{"formula": "GaHf4N2 (10-11) surface", "sg": "P6_3/mmc", "xc": "DFT-r2SCAN", "E_vac − EF [eV]": 3.81}
{"formula": "In3Te2 (01-18) surface", "sg": "R-3m", "xc": "r2SCAN+rVV10", "E_vac − EF [eV]": 4.35}